Calculations on an In atom (with a share of the trapped electrons; neighbours O at 2.13, 2.13, 2.15 and 2.34 Å; nearest metal In at 2.92 Å; 5.3 Å from the defect) at interstitial H (charge -1; as a hydroxyl; nearest metals Zn at 2.4 Å, Ga at 2.6 Å, In at 2.6 Å, In at 2.9 Å and Zn at 3.2 Å) in amorphous form of InGaZnO4 with HSE06 ΔSCF on r²SCAN geometries (remark: not checked against measurements; a learned potential made the glass; it may ionize in a larger cell; metals trap two of the electrons, and in HSE06 such forms are almost never as stable as charge +1; includes a lasting rearrangement of the glass; without the cell's charged background, about 0.2 eV higher per unit of positive charge) yield a core-level In 3d binding-energy shift (relative to its element's mean in the defect-free film) of -0.29 eV.
Calculations on an In atom (neighbours O at 2.12, 2.15, 2.15, 2.27 and 2.38 Å; H at 1.80 Å; nearest metal In at 3.30 Å; 1.8 Å from the defect) at interstitial H (charge -1; as H on metal; nearest metals In at 1.8 Å, In at 1.9 Å, Ga at 2.8 Å, Ga at 3.2 Å and In at 3.5 Å) in amorphous In-Ga oxide (In:Ga = 3:1) with r²SCAN ΔSCF (remark: not checked against measurements; a learned potential made the glass; usually not the lowest form at this charge; without the cell's charged background, about 0.2 eV higher per unit of positive charge) yield a core-level In 3d binding-energy shift (relative to its element's mean in the defect-free film) of -0.22 eV.
Calculations on an In atom (with a share of the trapped electrons; neighbours O at 2.08, 2.12, 2.31 and 2.39 Å; nearest metal In at 2.80 Å; 1.97 Å from the defect) at an O vacancy (charge 0; the missing O was bonded to 4 In; nearest metals In at 1.8 Å, In at 2.0 Å, In at 2.6 Å, In at 3.0 Å and In at 3.7 Å) in amorphous form of In2O3 with LAK ΔSCF on r²SCAN geometries (remark: not checked against measurements; a learned potential made the glass; it may ionize in a larger cell) yield a core-level In 3d binding-energy shift (relative to its element's mean in the defect-free film) of -0.18 eV.
Calculations on an In atom (with a share of the trapped electrons; neighbours O at 2.13, 2.15, 2.18 and 2.59 Å; nearest metal In at 2.91 Å; 4.44 Å from the defect) at interstitial H (charge -1; as a hydroxyl; nearest metals Ga at 2.4 Å, In at 2.4 Å, Zn at 2.6 Å, In at 2.8 Å and In at 3.1 Å) in amorphous In-Ga-Zn-O (In:Ga:Zn = 10:1:1) with LAK ΔSCF on r²SCAN geometries (remark: not checked against measurements; a learned potential made the glass; metals trap two of the electrons, and in HSE06 such forms are almost never as stable as charge +1; includes a lasting rearrangement of the glass; without the cell's charged background, about 0.2 eV higher per unit of positive charge) yield a core-level In 3d binding-energy shift (relative to its element's mean in the defect-free film) of -0.20 eV.
Calculations on an In atom (with a share of the trapped electrons; neighbours O at 2.03, 2.17 and 2.17 Å; nearest metal In at 2.67 Å; 4.28 Å from the defect) at interstitial H (charge -1; as a hydroxyl; nearest metals Zn at 2.5 Å, Ga at 2.6 Å, Zn at 2.6 Å, Zn at 2.6 Å and In at 2.7 Å) in amorphous In-Ga-Zn oxide (In:Ga:Zn = 3:1:2) with HSE06 ΔSCF on r²SCAN geometries (remark: not checked against measurements; a learned potential made the glass; it may ionize in a larger cell; metals trap two of the electrons, and in HSE06 such forms are almost never as stable as charge +1; includes a lasting rearrangement of the glass; without the cell's charged background, about 0.2 eV higher per unit of positive charge) yield a core-level In 3d binding-energy shift (relative to its element's mean in the defect-free film) of -0.39 eV.